According to HSE06, Sn2GeSi2 (R-3m) (remark: doubtful) has a theoretical band gap of 0.27 eV.

At the rVV10 level, nitrosyl fluoride (P212121) (at 3 GPa) (remark: doubtful: the cells may differ in a second way, such as a distortion that only some of them made, so their differences needn't come from the stated change) shows a theoretical band gap of 2.64 eV.

According to HSE12s, InGa5BN7 (R3m) has a theoretical band gap of 2.08 eV.

According to r2SCAN, Au5 Cr1 (Cmmm) has a theoretical band gap of 0.00 eV.